SevenNet-l3i5 (machine-learned potential) predicts that HfZr4O10 [I4/m] (+0.5% biaxial strain in the (100) plane) has a strain energy of 0.777 meV atom⁻¹ and an average in-plane stress (tensile positive) of 2.208 GPa. GGA-PBEsol gives CuInO2 [P-6m2] (on the lattice of CuScO2) a net spin moment of 0.0 μB per atom. GGA-PBE gives Ni₃Cu₃Sn₂ [Pm] (-3% strain applied along the [100] axis) a near-Fermi-level density of states (DOS, window half-width ≈ 0.2 eV) of 0.486 states/eV per atom, a strain energy of 3.125 meV atom⁻¹ and a uniaxial stress σ (positive in tension) of -2.443 GPa. In the lab, unstrained LaCuOSe (ZrCuSiAs type, P4/nmm) shows a band gap of 2.8 eV. PBEsol0 predicts that LaCuOSe [P4/nmm] (-1.5% (110) biaxial strain) has a calculated direct band gap of 3.302 eV. DFT-LDA predicts that a two-dimensional structure of SnO (uniaxial ε = +4.8% along the shortest lattice translation) has an EA of 2.8 eV. MACE-MPA-0 (machine-learned potential) gives ZnSnO3 [Cm] an incompressibility of 98 GPa. vdW-DF2 gives ordered W₀.₅Mo₀.₅Co₃ [P6̄m2] (+2% strain applied along the [112̄0] axis) a net spin moment of 0.2 μB per atom. GLLB-SC gives WMoS₂Se₂ [P3m1] (-2.4% (0001) biaxial strain) a harmonic average of the effective mass of holes over crystal directions of 0.818 m0. PET-MAD-S 1.6 (machine-learned potential) predicts that ReMo₃S₈ [Imm2] (remark: doubtful: it includes the strain energy of another functional's geometry) has an E_f of -0.8 eV/atom. GGA-PBE predicts that a two-dimensional structure of InI (uniaxially strained in-plane by +0.5%, normal to a shortest lattice vector) has a mean nearest-neighbour distance of 3.239 Å, a geometric thickness (center to center of the outermost atoms) of 3.439 Å, a shortest In–neighbor distance in the first coordination shell of 3.239 Å, a maximum distance from In to its first-shell neighbors of 3.502 Å and a lateral strain ε_lat (in-plane) of -0.335 %. GGA-PBE predicts that SnSi₂Ge₃ [Imm2] (-1.2% (001) biaxial strain) has a V/N of 24 Å³ per atom. PET-OMat-S (machine-learned potential) predicts that Ir2PtNiSi4 [Pm] has an incompressibility of 188 GPa. GGA-PBE predicts that Ta7Co6C8 [P6/m] has a V/N of 11 Å³ per atom. When unstrained MnSb (P63/mmc) is measured, the ordered moment is 3.3 μB (powder, for Mn, 293 K, form factor extrapolated to H = 0, neutron diffraction). GGA-PBE predicts that NiAs-type MnSb [P6₃/mmc] (fixed MnBi cell) has a near-Fermi-level density of states (DOS, window half-width ≈ 0.2 eV) of 0.523 states/eV per atom, a spin polarisation in the vicinity of the Fermi level of 7.22 % and a max. atomic spin moment ms of 3.377 μ_B. GGA-PBEsol predicts that RuCo₅ [Amm2] (+3% (100) biaxial strain, out-of-plane dimension fixed) (remark: doubtful) has a strain energy of 32.88 meV atom⁻¹. In experiments on InN (P63mc), the Debye temperature is 660 K (calorimetric, fit over narrow temperature range, heat capacity Debye fit). GGA-PBE gives B1 InN a Debye temperature ΘD from the average sound velocity of 478.5 K.